Relaxed structures from a DFT study of the gas-phase protolysis ZrCl4 + CH3CH(CH3)OH → Zr(CH3CH(CH3)O)Cl3 + HCl

They can include metastable forms and fragments. Learned potentials proposed many of the starting structures.

A free molecule (3 C, 3 Cl, 7 H, 1 O and 1 Zr atoms, singlet), relaxed in ωB97X-D3(BJ):
15
pbc="F F F"
Zr 1.075 -2.119 -0.773
C -0.361 0.733 1.609
H 0.452 0.379 2.261
H -0.716 1.703 1.99
H -1.192 0.011 1.664
C 0.123 0.874 0.174
H 0.969 1.581 0.134
C -0.966 1.323 -0.79
H -0.576 1.381 -1.818
H -1.808 0.613 -0.775
H -1.343 2.317 -0.504
O 0.634 -0.384 -0.264
Cl 3.361 -2.198 -1.279
Cl -0.217 -2.673 -2.646
Cl 0.565 -3.54 1.017

The reactants' complex (3 C, 4 Cl, 8 H, 1 O and 1 Zr atoms, singlet), relaxed in ωB97X-D3(BJ):
17
pbc="F F F"
Zr 0.993 -2.216 0.955
Cl -1.315 -2.482 1.271
Cl 2.01 -2.746 -1.119
Cl 1.737 -4.111 2.094
Cl 1.905 -0.564 2.347
C -1.679 0.719 -0.872
H -2.329 1.558 -0.579
H -1.435 0.837 -1.941
H -2.235 -0.219 -0.734
C -0.418 0.72 -0.026
H -0.675 0.559 1.031
C 0.435 1.968 -0.169
H 1.338 1.891 0.452
H -0.136 2.853 0.15
H 0.735 2.12 -1.22
O 0.384 -0.451 -0.361
H 0.686 -0.435 -1.279
